Calculated properties

crystal	case	functional	remark	standard deviation of per-atom Si 2p shifts in the initial-state approximation [eV]
SiO2 on (111) silicon	mean line of the regular Si atoms inside the amorphous SiO2 in a stack	PBEsol on HSE06 geometries	one small model of the interface; the frozen core made Si's shifts 12% too large in test molecules	0.15